1. TiSi (titanium monosilicide) (space group Pnma), Hf substitutional on Si, element-rich limits at μ_i = μ_i(pure element) or where a vacancy formation energy reaches zero, other compounds neglected: PBEsol on r2SCAN geometries (remark: not checked against measurements) solution energy of Hf under Ti-rich conditions, relative to bulk Hf 2.12 eV, solution energy of Hf under Si-rich conditions, relative to bulk Hf 3.83 eV
2. tetragonal STO (space group I4/mcm), Hg substitutional on Ti, total magnetization (μB): 1 for q = +1, 0 for q = 0, metastable minimum for q = +1: r2SCAN + one-dimensional multiphonon theory with HSE06 coupling (remark: one charge is never the lowest (negative U); depends on the cell's size; may include a distortion of the host itself; other routes probably dominate; such values missed their lab check badly, and real capture can be far faster) electron trapping cross-section at 300 K, direct multiphonon mechanism, trap charge +1 before capture 2.8e-16 cm²